First-principles data

Crystal	Space group	Case	Method	Result
Fe-Co-Ni compound Fe2Co4Ni	#12	(100) surface, 5.0 Å film	PBEsol	mean nearest-neighbour (NN) spacing 2.386 Å; extent of the slab's atomic coordinates along the surface normal 4.071 Å; minimum nearest-neighbour distance 2.372 Å
α-molybdenum disilicide	-	(001) surface, 15.6 Å film	PBEsol	mean nearest-neighbour (NN) spacing 2.556 Å; extent of the slab's atomic coordinates along the surface normal 14.13 Å; minimum nearest-neighbour distance 2.500 Å
TiMo3N2	Imm2	(010) surface, 8.4 Å film	r2SCAN	mean nearest-neighbour (NN) spacing 2.067 Å; extent of the slab's atomic coordinates along the surface normal 6.780 Å; minimum nearest-neighbour distance 1.995 Å
SnGeO4	#65	(010) surface, 13.1 Å film	PBEsol	mean nearest-neighbour (NN) spacing 1.933 Å; extent of the slab's atomic coordinates along the surface normal 12.47 Å; minimum nearest-neighbour distance 1.849 Å
zinc(II) oxide (ZnO)	-	(10-10) surface, 8.4 Å film	PBEsol	mean nearest-neighbour (NN) spacing 1.902 Å; extent of the slab's atomic coordinates along the surface normal 6.596 Å; minimum nearest-neighbour distance 1.846 Å
pyrite-type germanium oxide	-	(001) surface, 7.1 Å film	PBE	mean nearest-neighbour (NN) spacing 1.830 Å; extent of the slab's atomic coordinates along the surface normal 6.519 Å; minimum nearest-neighbour distance 1.775 Å
Mg3ZnO4	R-3m	(11-20) surface, 7.6 Å film	PBE	mean nearest-neighbour (NN) spacing 2.051 Å; extent of the slab's atomic coordinates along the surface normal 5.993 Å; minimum nearest-neighbour distance 1.991 Å
2H-lanthanum dibromide	-	2D slab, 1 layer	PBE+D3(BJ)	mean nearest-neighbour (NN) spacing 3.040 Å; vertical distance between the top and bottom atoms 3.852 Å; unit-cell edge length a 4.074 Å
Cu3In2AlO6 (copper indium aluminum oxide)	#12	(100) surface, 14.3 Å film	PBE	mean nearest-neighbour (NN) spacing 1.892 Å; extent of the slab's atomic coordinates along the surface normal 13.64 Å; minimum nearest-neighbour distance 1.807 Å
Na3Ag2Cl5 (sodium silver chloride)	#71	(010) surface, 8.3 Å film	PBEsol	mean nearest-neighbour (NN) spacing 2.715 Å; extent of the slab's atomic coordinates along the surface normal 5.755 Å; minimum nearest-neighbour distance 2.675 Å
InGaSe2 (indium gallium selenide)	#156	2D slab, 4 layers	PBE+D3(BJ)	mean nearest-neighbour (NN) spacing 2.571 Å; vertical distance between the top and bottom atoms 29.50 Å; average layer-to-layer distance 8.129 Å
tin ditelluride (SnTe2)	#205	(001) surface, 14.9 Å film	PBEsol	mean nearest-neighbour (NN) spacing 2.826 Å; extent of the slab's atomic coordinates along the surface normal 12.54 Å; minimum nearest-neighbour distance 2.752 Å
InGaAsSb	Pmm2	(010) surface, 6.6 Å film	PBE	mean nearest-neighbour (NN) spacing 2.655 Å; extent of the slab's atomic coordinates along the surface normal 5.021 Å; minimum nearest-neighbour distance 2.499 Å
InScO3 (indium scandium oxide)	#156	(11-20) surface, 6.7 Å film	r2SCAN	mean nearest-neighbour (NN) spacing 2.049 Å; extent of the slab's atomic coordinates along the surface normal 5.478 Å; minimum nearest-neighbour distance 1.959 Å
NbSnS4 (niobium tin sulfide)	#12	2D slab, 2 layers	PBE+D3(BJ)	mean nearest-neighbour (NN) spacing 2.476 Å; vertical distance between the top and bottom atoms 8.601 Å; average layer-to-layer distance 5.640 Å
gallium(III) nitride (GaN)	-	(10-10) surface, 11.2 Å film	PBE	mean nearest-neighbour (NN) spacing 1.911 Å; extent of the slab's atomic coordinates along the surface normal 9.270 Å; minimum nearest-neighbour distance 1.829 Å